Computed values

crystal, symmetry, case, theory, remark, result
fluorite-type CoSi₂, Fm3̄m, "+2% strain along the [111] axis, no transverse cell relaxation", GGA-PBE, without LO-TO splitting, ω_max(Γ) 322 cm-1
ZrSSe, -, "sheet, +3% biaxial strain in its plane", GGA-PBEsol, -, reciprocal of the direction-averaged inverse hole effective mass 0.207 m₀; strain energy Es 17.02 meV per atom; mean in-plane stress (σxx + σyy)/2 (negative in compression) 2.333 N/m
ZrS2, -, "sheet, +1.5% biaxial strain in its plane", GGA-PBEsol, -, strain energy Es 4.644 meV per atom; mean in-plane stress (σxx + σyy)/2 (negative in compression) 1.319 N/m
AlC₂MgNi₆, P4/mmm, -1.5% (001) biaxial strain, GGA-PBE, -, density of states N(E) averaged over approximately EF ± 0.2 eV 0.552 states/eV per atom; strain energy Es 5.868 meV per atom; avg. in-plane stress (+ = tension) -5.877 GPa
L10 TiGa, P4/mmm, -, GGA-PBEsol, -, volume per atom 15.1 Å3/atom
PbSiGe2, Pmm2, +4.5% shear strain between [100] and [001], r²SCAN, -, density of states N(E) averaged over approximately EF ± 0.2 eV 0.059 states/eV per atom
O₆SnSr₂Zr, P4/mmm, -, HSE06@PBE, -, calculated Eg (direct) 5.553 eV
Pb2CGe, P3m1, -, PET-OMat-S (machine-learned potential), -, volume per atom 26.1 Å3/atom
Mn3CdZn2, Cmmm, -, MACE-MPA-0 (machine-learned potential), -, minimum optical phonon frequency ω_min at the Γ point (imaginary modes negative) 105.6 cm-1
O₈Si₃Zr, C2/m, -, GGA-PBE, -, calculated band gap 3.01 eV
Co₄Fe₇Ni₃, P4/mmm, -, GGA-PBE, -, lattice constant a 2.697 angstrom; unit-cell edge length c 22.16 angstrom; mass per unit volume 8.269 g cm⁻³; avg. NN distance rNN 2.470 angstrom; shortest bond length from Co to its first coordination sphere 2.433 angstrom; longest Co bond length in the first coordination shell 3.073 angstrom
S₂V, -, "nanosheet, lattice fixed to that of SnS₂", GGA-PBE, -, minimum optical phonon frequency ω_min at the Γ point (imaginary modes negative) -206.1 cm-1
ordered Si₀.₅Ge₀.₅, P6₃/mmc, -, WC, doubtful: it includes the strain energy of another functional's geometry, relative energy vs. the P3m1 polymorph 274.1 meV per atom
BaPSe₃, P2₁/c, -, GLLB-SC, -, reciprocal of the direction-averaged inverse hole effective mass 1.252 m₀
Mo₅Si₃, I4/mcm, lattice fixed to that of Mo₅Ge₃, r²SCAN, -, density of states N(E) averaged over approximately EF ± 0.4 eV 0.637 states/eV per atom
TiWO5, Amm2, -, r²SCAN, -, volume per atom 13.0 Å3/atom
ordered Sn₀.₅Si₁.₅GeC, P3m1, +2% (0001) biaxial strain, LDA, -, strain along the (0001) plane normal -0.660 %
BrMgNZn, R3m, under 1 GPa, r2SCAN+D3(BJ), -, volumetric strain -1.235 %
ordered AlSe₀.₂₅S₀.₇₅, Pm, -, GGA-PBEsol, -, reciprocal of the direction-averaged inverse hole effective mass 0.853 m₀; VRH shear modulus G 15.11 GPa; Hill-averaged Young's modulus 39.01 GPa; νH 0.291; longitudinal wave velocity of the polycrystalline aggregate 4.526 km s⁻¹
ordered Si₀.₅Ge₀.₂₅Sn₀.₂₅, R3m, +0.8% uniaxial strain parallel to [11̄00], GFN1-xTB (tight binding), -, volume per atom 25.2 Å3/atom
GeHf₃O₈, Cmmm, -, r²SCAN, doubtful, average electron effective mass 0.77 m₀
Si₄TaTi₃, Pmmm, -, LDA+SOC, -, density of states N(E) averaged over approximately EF ± 0.2 eV 0.614 states/eV per atom
FeIr₃Sn₄, R3, +2.4% (0001) biaxial strain, RPBE, not the ground state, magnetization M 0.22 Bohr magnetons per atom
Ga2Al3P5, I-4m2, at 3 GPa, GFN1-xTB (tight binding), -, volume per atom 21.0 Å3/atom
AlSe, -, "nanosheet, -0.75% uniaxial strain along the shortest lattice vector", GLLB-SC, -, average electron effective mass 0.38 m₀
Ag₂Ni₃Sn₂, C2/m, -1.2% (001) biaxial strain, MACE-MPA-0 (machine-learned potential), -, volume per atom 17.5 Å3/atom
IPPd₈, P4̄, +1% uniaxial strain parallel to [110], GGA-PBEsol, -, density of states N(E) averaged over approximately EF ± 0.2 eV 0.479 states/eV per atom
ordered W₀.₇₅Mo₀.₂₅O₃, P4, +1.5% (001) biaxial strain, MACE-MPA-0 (machine-learned potential), -, strain energy Es 4.251 meV per atom; avg. in-plane stress (+ = tension) 4.230 GPa
Cs₂F₆InRb, Fm3̄m, -, LDA, -, volume per atom 19.7 Å3/atom
Al₃Cu, I4/mmm, -, PBE+D3(BJ), -, volume per atom 14.5 Å3/atom
C₂SiTi, P6₃mc, +3% (0001) biaxial strain, mBJ, -, calculated Eg (direct) 1.858 eV
CoGa₈Sc₂, P4/mmm, -, GGA-PBE, -, volume per atom 16.8 Å3/atom